Simulation summary

MS-B86bl gives Sn2Pt2La (P4/nmm) (remark: doubtful: it includes the strain energy of another functional's geometry) an energy of formation of -1.0 eV per atom.